trigonal Mg$_{2}$SiO$_{4}$ (P-3m1); r2SCAN; compression modulus 125 GPa [experiment: Mg2SiO4 (forsterite, Pnma): bulk modulus = 129.5 GPa]
Mn3Co4Si (R-3m), double counting: fixed, bands: r2scan, kelvin: 600; r2SCAN+DMFT at 600 K with a fixed double counting, paramagnetic, with an assumed rate for phonons; ρ$_{DMFT}$(600 K) 183 uOhm cm; DMFT Seebeck coefficient at 600 K 10.6 μV K⁻¹
ZrCuSiAs-type LaZnAsO; r2SCAN's bands fitted to HSE06's (with spin-orbit coupling); electronic band gap used (HSE06 hybrid functional, spin-orbit effects included) 1.22 eV
tetragonal MgHgTe$_{2}$ (I-42d), temperature: 900, bands: hse06, carriers: electrons, doping: 19; strained cells' stresses (r2SCAN); longitudinal elastic stiffness given to AMSET 57 GPa
Sc2SiAs (Cmcm); r2SCAN; current spin polarization P (majority minus minority) 0.00 %; minimum plasma frequency over all directions 2.31 eV; highest Drude plasma frequency along any direction 3.63 eV; product of bulk resistivity and electron mean free path 28.3 10⁻¹⁶ Ω m²; best-axis ρλ product 16.7 10⁻¹⁶ Ω m²; ρ$_{0λ}$ along the worst transport axis 44.2 10⁻¹⁶ Ω m²
Cu2InAlS4 (I-4); PBEsol, with HSE06's band energies; weighted hole mobility μ$_{w}$,h 88 cm² V⁻¹ s⁻¹; in-plane hole mobility (ab plane of a tetragonal, trigonal or hexagonal crystal) 22 cm² V⁻¹ s⁻¹
trigonal LaGaTeO$_{6}$ (P-31c); r2SCAN; formation energy -2.24 eV per atom
Sb2S (P-3m1); r2SCAN+D4 (remark: only rough, in a semimetal); intermediate-to-maximum principal plasma frequency ratio 1
TiV2O4 (Fd-3m), (110) surface; r2SCAN+rVV10 (remark: may be polar); surface energy γ 2.06 J m⁻²
trigonal NaNiIO$_{6}$(11-22) (P312), spin polarization neglected; r2SCAN+U; ionization energy 5.86 eV
Sc3Pt2 (I4/mmm); r2SCAN+rVV10; Drude plasma frequency for E ∥ a 5.54 eV; plasma frequency for light polarized along b 5.54 eV; ħω_p,c 3.86 eV; highest Drude plasma frequency along any direction 5.54 eV
RbAgHfTe3 (P21/m); r2SCAN; lattice thermal conductivity along the a axis at 300 K from the Boltzmann transport equation with r2SCAN 0.50 W/m·K; κ$_{L}$ along b at 300 K (r2SCAN, phonon BTE) 1.44 W/m·K; c-axis lattice thermal conductivity at 300 K from the Boltzmann transport equation with r2SCAN 0.64 W/m·K; phonon mean-free-path at a normalised accumulated thermal conductivity of 0.5 at 300 K (Peierls–Boltzmann equation, r²SCAN) 21.7 nm; average lattice thermal conductivity κ$_{L}$ at 300 K without isotope scattering (Boltzmann transport equation, r2SCAN) 0.94 W/m·K; four-phonon contribution to the total scattering rate of heat-carrying phonons at 300 K (BTE, r2SCAN) 11.3 %
DyIr2Si2 (P4/nmm), (111) surface; r2SCAN; surface energy γ 1.86 J m⁻²
tetragonal In$_{4}$Se (I4/m); r2SCAN+rVV10, from the Fermi surface; mean plasma frequency 6.20 eV
rhombohedral Co$_{4}$Ga$_{3}$Ge (R3); r2SCAN+DMFT at 600 K with a fixed double counting, paramagnetic, with an assumed rate for phonons (remark: with mostly assumed scattering); ρ$_{DMFT}$(600 K) 100 uOhm cm
orthorhombic Ba$_{3}$Au$_{8}$ (Immm); r2SCAN; net spin moment 0.00 μB per atom
triclinic BaNb$_{4}$O$_{10}$ (P1); r2SCAN; formation energy -2.93 eV per atom
monoclinic Ca$_{2}$RuGe$_{2}$ (C2/m); r2SCAN; ρ(300 K) for 8 nm × 8 nm wire (r2SCAN, SOC-corrected where applicable) 54.7 uOhm cm; Drude relaxation time at 300 K (r2SCAN, with any spin-orbit correction) 11.4 fs; electrical resistivity due to phonon scattering at 77 K in the Ziman approximation, using r2SCAN with any correction for spin-orbit interaction 10.47 uOhm cm; unscreened plasma frequency (r2SCAN, spin-orbit corrected where applicable) 2.63 eV; relative increase in electron-phonon resistivity with temperature at 300 K in r²SCAN (spin-orbit correction included, if any) 0.358 % per K; ρ$_{max}$/ρ$_{min}$ over directions (r2SCAN, SOC-corrected where applicable) 2.73
monoclinic SmMoO$_{4}$F (P2$_{1}$/c); r2SCAN; formation energy -3.06 eV per atom
monoclinic La$_{2}$MgPtO$_{6}$ (P2$_{1}$/c); derived from AMSET without the carriers' screening of phonons (r2SCAN's bands fitted to HSE06's, with spin-orbit coupling), and from the phonons' Boltzmann equation (r2SCAN); peak n-type ZT at 900 K with the lattice thermal conductivity scaled from 300 K 0.1199
MgZrBi (P4/nmm); r2SCAN; compression modulus 67 GPa
Ca2MnTiO6 (P21/c); Meep, on r2SCAN+U with the gap of HSE06; wire-grid polarizer extinction ratio at 365 nm 4.2 dB; wire-grid polarizer transmittance at 365 nm 90 %
hexagonal MgRhP (P6$_{3}$/mmc); r2SCAN+rVV10; net spin moment 0.00 μB per atom
LaZnC (C2/m); PBEsol; ρ$_{ph}$(300 K) along the most conductive axis 54.97 uOhm cm; resistivity anisotropy ρ$_{max}$/ρ$_{min}$ 2.11; phonon-limited electrical resistivity at 77 K from the Ziman formula 11.71 uOhm cm; phonon-limited temperature coefficient of resistivity α (300 K) 0.369 % per K; Drude scattering time τ at 300 K 5.8 fs; plasma frequency (PBEsol) 3.54 eV
monoclinic Co$_{8}$Pt$_{3}$ (C2/m); r2SCAN+rVV10; spectral width of the hyperbolic region 0.00 eV; C* (CIE L*C*h) 2; lightness index L* 83; colour coordinate a* 2; b* component in CIE L*a*b* color space -1; lowest plasma energy ħω_p over all polarisations 5.15 eV
monoclinic SrLaIr (P2$_{1}$/m); r2SCAN; formation energy -0.51 eV per atom
Sr3CaGe8 (R32), (10-14) surface; r2SCAN; ionization energy 3.58 eV
LaBO3 (Pnma); G0W0 with spin-orbit coupling; calculated E$_{gap}$ 8.35 eV
monoclinic Zr$_{5}$N$_{2}$(112) (C2/c); r2SCAN; surface energy γ 1.87 J m⁻²
orthorhombic Tm$_{4}$Bi$_{3}$Te (Cmmm), gap: HSE06; Meep, on r2SCAN+rVV10; mask-induced best-focus difference between two pitches 7.8 nm; photomask dense-line image contrast 94.5 %
MgZn4Se5 (Cmc21); r2SCAN; formation energy -0.96 eV per atom
polar orthorhombic HfO$_{2}$ (Pca2$_{1}$); a fit to the RPA's screening (on r2SCAN's bands); screening parameter μ 1.52 Å⁻¹